Simulation summary

compound & space group & system & method & remark & result \\
\hline
decomposition of adsorbed COOH to adsorbed CO$_2$ and adsorbed H on silicon-terminated HfSi(210) (indexed with b < c < a) & - & - & rev-vdW-DF2 & not checked against measurements & reaction energy with each species adsorbed separately -0.70 eV \\
hydroxylated α-Al$_2$O$_3$(0001) (5.1 terminal OH nm⁻², 5.1 bridging OH nm⁻²) & - & reaction O-H* + MgCp2 → O-Mg(C5H5)* + CpH (first ligand exchange), calculated in a cell of 1.37 square nanometers & transition-state theory on r2SCAN+rVV10 & this method missed its lab check on barriers; other bonds change too & log10(k$_f$/s⁻¹) at 100 °C starting from the adsorbed pre-reaction complex 5.5; log10(k$_f$/s⁻¹) at 200 °C starting from the adsorbed pre-reaction complex 7.0; log10(k$_f$/s⁻¹) at 300 °C starting from the adsorbed pre-reaction complex 7.9; log10(k$_f$/s⁻¹) at 400 °C starting from the adsorbed pre-reaction complex 8.6 \\
wurtzite ZnO & No. 186 & N–In complex ($\mathrm{N_{O}}$–$\mathrm{In_{Zn}}$), charge +1, spin 1/2, about C1 symmetry, nucleus: Zn with 3 O at 1.95 to 1.99 Å and 1 N at 1.99 Å, 1.99 Å from the atom with the most spin & r2SCAN on HSE06 geometries & - & C$_Q$(⁶⁷Zn) -9.20 MHz; ∫(ρ↑ − ρ↓) dV over the atom's Voronoi cell 0.031 electrons \\
bare β-Ga2O3(010) & - & etch step *OH + *OH → *O + H2O(g) (H2O forming from OH and a neighbouring OH; once the site has reacted with 2 HCl), 1.37 nm² cell & HSE06-D3(BJ)//r2SCAN+rVV10 & not checked against measurements; a higher saddle may lie on the way; the initial surface may have a lower form; the saddle covers only a later part of the step; the saddle covers only part of the step; the surface is metastable, as it has a lower form & E$_a$,rev (from adsorbed products) 0.43 eV \\
gaseous CH3OO & - & name: methylperoxyl radical & G0W0@ωB97X-D3(BJ)//ωB97X-D3(BJ) & not checked against measurements & binding energy of occupied level 13, counted from the highest, with levels of like energy grouped 22.6 eV; binding energy of occupied level 14, counted from the highest, with levels of like energy grouped 23.1 eV; binding energy of occupied level 15, counted from the highest, with levels of like energy grouped 27.0 eV; binding energy of occupied level 16, counted from the highest, with levels of like energy grouped 27.9 eV; binding energy of occupied level 17, counted from the highest, with levels of like energy grouped 36.1 eV; binding energy of occupied level 18, counted from the highest, with levels of like energy grouped 37.1 eV \\
CH$_2$CH$_2$OH(ads) on Rh(111) (1.9 CH3C5H4/nm² preadsorbed) & - & 1.57 nm² of surface per periodic cell & optB88-vdW//rev-vdW-DF2 & the same calculation in rev-vdW-DF2 missed its lab check on clean surfaces & formation energy referenced to gas-phase CH$_4$, H$_2$O and H$_2$ 1.44 eV \\
a-SiO$_2$, surface OH number density = 4.1 per nm² & - & etch step (*O)3Si(OH) + HF(g) + H2O(g) → (*O)2SiF(OH) + *OH + H2O(g) (HF breaking the Si-O back bond, with H2O as the proton's relay), Si site with initial Si–O bond lengths of 1.60, 1.63, 1.64 and 1.64 Å, cell area 1.45 nm² & HSE06-D3(BJ)//r2SCAN+rVV10 & r2SCAN+rVV10 missed its lab check on barriers; a better way to the gas may need less; a higher saddle may lie on the way; one patch of a glass that a learned potential made; one site of one small amorphous model; the surface is metastable, as it has a lower form & overall barrier including desorption (largest rise from any state to a later one) 1.53 eV \\
bare AlN (10$\bar{1}$0) substrate & - & F atom (in F4Mo; bonded to Mo, and to Al of the surface; F-Mo 2.17 Å, F-surface Al 1.79 Å; one of 2 alike) of reacted MoF6 (split into F4Mo (on Al and N) and 2 × F (on Al)), coverage = 1.08/nm2 & r2SCAN+rVV10 & other products may be lower & vertical distance above the highest heavy atom of the adsorbate-free surface 1.7 Å \\
4H-SiC & No. 186 & vanadium incorporated on the Si sublattice paired with Be incorporated on the Si sublattice, 4H polytype, charge -2, spin 1/2, on the hexagonal site of Si and the quasi-cubic site of Si, about Cs symmetry, nucleus: Si with 4 C at 1.85 to 1.89 Å, 2.96 Å from the atom with the most spin, mean of 2 alike & HSE06 & the isotropic part lacks core polarization & ²⁹Si A-tensor principal component of least magnitude -25.0 MHz; ²⁹Si principal hyperfine coupling constant (intermediate in magnitude) -25.5 MHz; largest-magnitude principal component of A(²⁹Si) -29.8 MHz \\
non-crystalline In–Ga–Zn oxide with [In]:[Ga]:[Zn] = 1:4:1 & - & O atom (bonded to 1 In, 1 Ga and 1 Zn; 3.48 Å from the defect) at an O vacancy (charge 0; the missing O was bonded to 1 In, 1 Ga and 1 Zn; nearest metals In at 2.3 Å, Zn at 2.3 Å, Ga at 2.6 Å, Ga at 2.6 Å and Zn at 3.2 Å) & LAK on r2SCAN geometries & such values missed their lab check; a learned potential made the glass; it may ionize in a larger cell; includes a lasting rearrangement of the glass & ¹⁷O NMR quadrupolar coupling parameter C_Q 3.94 MHz \\
Os2Al3 & I4/mmm & interstitial N next to a vacancy of Al, vacancy on the 2a Al site & RPBE & not checked against measurements; a lower pair with a displaced host atom isn't counted; only metastable, as the same atoms are lower as a pair & relative formation energy of N (most stable site = 0) under extreme Os-rich conditions, at which a native defect forms at no energy cost 2.34 eV; relative formation energy of N (most stable site = 0) under extreme Al-rich conditions, at which a native defect forms at no energy cost 3.60 eV; relative formation energy of N (most stable site = 0) at chemical potentials midway between the two limits 2.85 eV \\
bilayer van der Waals heterostructure of MgCl$_2$ on SnS$_2$ with parallel AbC AbC stacking & - & anion positions in capital letters, lowest plane first, strained to remove the lattice mismatch & optB86b-vdW & not checked against measurements & interlayer distance between facing atomic planes 3.088 Å; potential step (top vacuum minus bottom vacuum) 118.5 mV; wavenumber of the rigid-layer shear mode 19.2 1/cm; layer-breathing mode (LBM) frequency for rigid layers 38.1 1/cm \\
TiO$_2$(001) (anatase, hydroxylated, terminal OH at 4.7 nm⁻²) & - & O atom (bonded to C, and to Ti of the surface; accepting an H bond from O) of intact adsorbed acetylacetone (enol), coverage = 0.78/nm2 & HSE06 ΔSCF on r2SCAN+rVV10 geometries & the real surface's full reconstruction is left out & binding energy E$_b$ of the oxygen 1s level with respect to the vacuum level of the surface without adsorbates (calibrated to one measured line) 537.60 eV; ΔE$_B$(O 1s) relative to the substrate line 1.85 eV \\
TiSi$_2$ & No. 70 & free-standing (010) nanofilm (thickness 1.24 nm), a < b < c, 18 atomic layers thick, both surfaces Si-terminated and cut 0.72 Å above the next Ti layer, ordered O adlayer of 4.9 atoms/nm² on the top surface, transport along [10$\bar{1}$] at 300 K & r²SCAN & not checked against measurements & ballistic Landauer conductance per width 6.65 G₀/nm; ballistic electrical conductance divided by cross-section area 0.417 ×10¹⁵ S/m²; ballistic conductance per unit area normalised by its bulk value 0.716; ratio of electrical conductivity to that of the bulk for a common constant relaxation time 0.501; ballistic conductance ratio G/G$_{clean}$ (same crystallographic direction) 0.904 \\
amorphous indium-zinc oxide (1:3 In:Zn) & - & In atom (with a share of the trapped electrons; neighbours O at 2.09, 2.13, 2.16 and 2.63 Å; nearest metal Zn at 2.65 Å; 3.57 Å from the defect) at interstitial H (charge -1; as a hydroxyl; nearest metals Zn at 2.3 Å, Zn at 2.4 Å, Zn at 2.5 Å, Zn at 2.5 Å and Zn at 2.5 Å) & r2SCAN ΔSCF & not checked against measurements; a learned potential made the glass; it may ionize in a larger cell; metals trap two of the electrons, and in HSE06 such forms are almost never as stable as charge +1; without the cell's charged background, about 0.2 eV higher per unit of positive charge & In 3d binding energy relative to the average for indium in the defect-free film -0.87 eV \\
bare Ru(0001) & - & band of the umbrella of CH3 bonded to Si (2 modes per cell) at the reacting site after the step SiMe3* → SiMe2* + Me* (earlier: SiMe3(NMe2) dissociates at its bond to NMe2), 1.0 nm² cell & r2SCAN+rVV10 & not checked against measurements; the product may have lower forms & IR intensity per cell with the field normal to the surface 7.8 km/mol \\